Simulation summary

HSE06-D3(BJ)//r²SCAN+rVV10 with a ωB97M-V cluster correction gives the reaction BH3(g) + Cl* → BH2* + HCl(g) (exchange with a surface group; the two bonds swap partners) at a surface Ge atom on Cl-terminated Ge(111) (surface supercell of 1.25 nm²) (remark: not checked against measurements) an E_ads of the unreacted molecule (negative = bound) of -0.21 eV, an E(separated products) − E(separated reactants) of 0.43 eV, a reaction energy excluding product desorption (separated reactants to adsorbed products) of 0.30 eV and an energy cost of desorbing the gaseous product from the surface of 0.13 eV.